Calculated properties

Task: estimate the r2SCAN+rVV10 result for CaTaN2 in R-3m.
Answer: surface energy of the most stable facet and termination 1.30 J/m² and Φ (lowest-energy face, lowest-energy termination) 1.95 eV

Q: What does DFT (r2SCAN) give for Li17GdTa18CO35 in Cm, no. 8 (remark: the magnetic order is undecided)?
A: The largest atomic magnetic moment is 6.78 μ_B, the volume magnetization μ_0M is 0.12 T and the FM stabilisation energy against the most favourable competing order is 0.0 meV per magnetic atom.

Task: estimate the DFT (r2SCAN) result for CdAl in P6_3/mmc, no. 194.
Answer: net magnetic moment μ 0.0 μB per atom

Task: estimate the the study of adsorption in HSE06 (starting from r2SCAN's structures) result for the (1 0 0) surface of CuZn2AlS4 in I-4, no. 82 (slab: large).
Answer: ΔE_ads(CO) at the HSE06 level -0.95 eV

Q: What does a fit to the RPA's screening (on r2SCAN's bands) give for Yb2ScTaO6 in P21/c?
A: The inverse screening length is 1.39 Å⁻¹.

In experiments on LuTaO4 (phase not stated), the density is 9.75 g/cm³.
Task: estimate the DFT (r2SCAN) result for M'-LuTaO4 in P2/c.
Answer: D_calc 9.77 g/cc, energy relative to competing phases -64 meV per atom and cohesive energy (E_coh) 7.47 eV/atom

Q: What does r2SCAN+U give for Ni15AlO16 in P4/mmm?
A: The largest atomic magnetic moment is 1.67 μ_B.

Q: What does r2SCAN+rVV10 give for TaS in R-3m, no. 166?
A: The rigidity modulus is 39 GPa and the Young's modulus E is 98 GPa.